Calculated properties

At the r2SCAN+rVV10 level, the (11-20) surface plane of Bi2Mg8Te5 (space group #156) shows a γ_surf of 0.45 J/m².
At the r2SCAN+rVV10 level, the (100) surface of BiPa2S6 (space group C2/m) shows a γ_surf of 0.19 J/m².
According to r2SCAN, the (113) surface plane of Mn2IrAl (space group #123) has a γ_surf of 1.92 J/m².
At the r2SCAN level, the (100) surface plane of TcAs3 (space group #62) shows a γ_surf of 0.94 J/m².
At the r2SCAN level, the (110) surface plane of La2Ni2In (space group #55) (spin polarization neglected) shows a γ_surf of 0.95 J/m².
At the r2SCAN level, the (10-10) surface plane of PbHg2F6 (space group #150) shows a γ_surf of 0.27 J/m².
According to LDA, the (001) surface plane of Ti2RuCu2 (space group #139) has a γ_surf of 2.47 J/m².
At the r2SCAN level, the (11-22) surface plane of Zr3TaOs3Si2 (space group #189) shows a γ_surf of 2.62 J/m².